{"compound": "CsI3", "space_group": "Pnma", "system": "(001) surface, 15.1 Å film", "method": "DFT (LDA)", "remark": "doubtful: it includes the strain energy of another functional's geometry", "E_surf [J m⁻²]": 0.14}
{"compound": "orthorhombic FeNiB₂", "space_group": "Pmn2₁, no. 31", "system": "(0 1 0) slab, 5.1 Å thick layer", "method": "DFT-PBE", "remark": "doubtful: it includes the strain energy of another functional's geometry", "E_surf [J m⁻²]": 2.40}
{"compound": "ZnBi", "space_group": "Pbca", "system": "(001) surface, 8.3 Å film", "method": "DFT-PBEsol", "E_surf [J m⁻²]": 0.22}
{"compound": "body-centered cubic Mo", "system": "(0 0 1) slab, 6.3 Å thick layer", "method": "DFT (LDA)", "remark": "doubtful: it includes the strain energy of another functional's geometry", "E_surf [J m⁻²]": 3.62, "experiment": "Mo (Im-3m): mean surface energy 1.96 J/m² (solid at melting point)"}
{"compound": "Ga4PAs3", "space_group": "R3m", "system": "(11-20) surface, 6.0 Å film", "method": "DFT-PBE", "E_surf [J m⁻²]": 0.63}
{"compound": "cubic Al", "space_group": "Fm3̄m, no. 225", "system": "(3 1 1) slab, 3.6 Å thick layer", "method": "WC", "remark": "doubtful: it includes the strain energy of another functional's geometry", "E_surf [J m⁻²]": 1.19, "experiment": "Al (fcc, Fm-3m): mean surface energy 1.14 J/m²"}
{"compound": "alpha-cristobalite SiO2", "space_group": "P41212", "system": "(100) surface, 5.0 Å film", "method": "DFT (r2SCAN)", "E_surf [J m⁻²]": 0.82, "experiment": "SiO2 (phase not stated): mean surface energy 0.287 J/m² (surface free energy in vacuo)"}
{"compound": "tetragonal Zr₂CO", "space_group": "P4/mmm, no. 123", "system": "(1 1 0) slab, 4.6 Å thick layer", "method": "DFT-PBE", "remark": "doubtful: it includes the strain energy of another functional's geometry", "E_surf [J m⁻²]": 1.29}
{"compound": "orthorhombic PtNiGeSi", "space_group": "Pmn2₁, no. 31", "system": "(1 0 0) slab, 7.0 Å thick layer", "method": "PET-OMat-S (machine-learned potential)", "E_surf [J m⁻²]": 1.27}
{"compound": "monoclinic GeSiO₄", "space_group": "Pc, no. 7", "system": "(0 1 0) slab, 14.1 Å thick layer", "method": "PET-OMAD-S (machine-learned potential)", "E_surf [J m⁻²]": 1.50}
{"compound": "chalcostibite CuSbS₂", "system": "(1 0 0) slab, 9.0 Å thick layer", "method": "DFT (r2SCAN)", "E_surf [J m⁻²]": 0.46}
{"compound": "orthorhombic CsSrBr₃", "space_group": "Pnma, no. 62", "system": "(0 0 1) slab, 16.2 Å thick layer", "method": "SevenNet-l3i5 (machine-learned potential)", "E_surf [J m⁻²]": 0.15}